Calculated properties

Calculations on the reaction PH2* → PH* + H* on Si-terminated IrSi(011) (axes b < a < c) with optB88-vdW//rev-vdW-DF2 (remark: the same calculation in rev-vdW-DF2 missed its lab check) yield an energy barrier for the surface reaction from the adsorbed initial state of 0.65 eV. With optB88-vdW//rev-vdW-DF2, we obtain for the surface reaction cyclo[CH2CH2CH2CH2CH2](ads) → cyclo[CH2CH2CH2CH2CH](ads) + H(ads) on RhAl(110) with mixed Al/Rh termination (remark: the same calculation in rev-vdW-DF2 missed its lab check) an energy barrier for the surface reaction from the adsorbed initial state of 0.98 eV and an apparent activation barrier, referenced to the gas-phase reactant of 0.34 eV. With optB88-vdW//rev-vdW-DF2, we obtain for (CH3)3CNH2* → (CH3)3CNH* + H* on W(110) (remark: the same calculation in rev-vdW-DF2 missed its lab check) an energy barrier for the surface reaction from the adsorbed initial state of 0.86 eV and an apparent activation barrier, referenced to the gas-phase reactant of -0.60 eV. With rev-vdW-DF2, we obtain for the dissociation step Mo(HI)NI2(ad) → MoNI2(ad) + HI(ad) on β-Mo2N(001) with mixed Mo/N termination (remark: this method missed its lab check; a lower path, on which other bonds change too, may exist; only an estimate, as no saddle converged) an energy barrier for the surface reaction from the adsorbed initial state of 0.73 eV. Calculations on cyclo[C(CHCH)CHCHCHCHCH]_ads → cyclo[C(CHC)CHCHCHCHCH]_ads + H_ads at the molybdenum (111) surface with rev-vdW-DF2 (remark: this method missed its lab check) yield an energy barrier for the surface reaction from the adsorbed initial state of 0.40 eV. With RPBE//rev-vdW-DF2, we obtain for *CH3CHCH → *CH2CHCH + *H on the Al/Co-terminated CoAl(110) facet (remark: may include the slab's own magnetism) an energy barrier for the surface reaction from the adsorbed initial state of 1.00 eV. With optB88-vdW//rev-vdW-DF2, we obtain for cyclo[C(CH2CH3)CH2CH2CH2CH]_ads → cyclo[C(CH2CH3)CH2CH2CHCH]_ads + H_ads at the nickel (111) surface (remark: the same calculation in rev-vdW-DF2 missed its lab check) an energy barrier for the surface reaction from the adsorbed initial state of 0.39 eV and an apparent activation barrier, referenced to the gas-phase reactant of -0.67 eV. Calculations on the CCCCO* fragmentation step giving CCC* + CO* on an Ru(10-11) slab with RPBE//rev-vdW-DF2 yield an energy barrier for the surface reaction from the adsorbed initial state of 0.39 eV. With optB88-vdW//rev-vdW-DF2, we obtain for CH3C(ads) → CH2C(ads) + H(ads) on Si-terminated PtSi(011) (axes b < a < c) (remark: the same calculation in rev-vdW-DF2 missed its lab check; the surface itself rearranges) an energy barrier for the surface reaction from the adsorbed initial state of 0.98 eV. With optB88-vdW//rev-vdW-DF2, we obtain for Al–Cp bond cleavage in adsorbed Al(CH3CH(CH2)CH3)(Cp) that leaves both Al(CH3CH(CH2)CH3) and Cp bound to Al/Ni-terminated NiAl(110) (remark: the same calculation in rev-vdW-DF2 missed its lab check; the saddle is mainly another motion than the bond's breaking) an energy barrier for the surface reaction from the adsorbed initial state of 0.41 eV. With RPBE//rev-vdW-DF2, we obtain for I atom transfer from adsorbed Al(CH3)I to the Al-terminated Al3Ta(110) surface, leaving Al(CH3)* (remark: the saddle has no imaginary mode on a rigid slab) an energy barrier for the surface reaction from the adsorbed initial state of 0.25 eV. Calculations on *Al(CH3)Br → *Al(CH3) + *Br on the Al/Sc-terminated Al3Sc(111) facet with RPBE//rev-vdW-DF2 yield an energy barrier for the surface reaction from the adsorbed initial state of 0.19 eV. Calculations on the elementary step cyclo[C(CH2CH3)(SiCl2)CHCHCHCH]* ⟶ cyclo[C(CH2CH3)(SiCl)CHCHCHCH]* + Cl* on the Ru/Si-terminated (110) facet of RuSi in the CsCl structure with rev-vdW-DF2 (remark: this method missed its lab check) yield an energy barrier for the surface reaction from the adsorbed initial state of 0.58 eV. Calculations on CH2CHCHC* → CHCHCHC* + H* on Ir(211) with RPBE//rev-vdW-DF2 yield an energy barrier for the surface reaction from the adsorbed initial state of 0.50 eV. Calculations on Ta(HBr)(NH)Br2(ads) → Ta(NH)Br2(ads) + HBr(ads) on ε-TaN(10-11) (N termination) with RPBE//rev-vdW-DF2 yield an energy barrier for the surface reaction from the adsorbed initial state of 0.53 eV. Calculations on the reaction MoH2(Cp)* → MoH(Cp)* + H* on Si-terminated hexagonal MoSi2(10-11) with r2SCAN+rVV10//rev-vdW-DF2 (remark: the same calculation in rev-vdW-DF2 missed its lab check) yield an energy barrier for the surface reaction from the adsorbed initial state of 0.29 eV.